Computed values

1. wurtzite Al0.67Sc0.33N with La on 16.7% of the cation sites, (0001) film at -1% biaxial strain, one quasi-random Al24Sc16La8N48 cell, single domain: GGA-PBEsol (remark: not checked against measurements) elastic tensor component C11 197 GPa, elastic tensor component C12 126 GPa, elastic tensor component C13 115 GPa, elastic tensor component C33 190 GPa, elastic tensor component C44 62 GPa
2. wurtzite Al0.75Sc0.25N with Si on 6.25% of the cation sites and compensating vacancies on 2.08% of the cation sites, (0001) film at -3% biaxial strain, one quasi-random Al32Sc12Si3N48 cell, single domain: r2SCAN+rVV10 (remark: not checked against measurements) elastic tensor component C11 355 GPa, elastic tensor component C12 174 GPa, elastic tensor component C13 125 GPa, elastic tensor component C33 315 GPa, elastic tensor component C44 79 GPa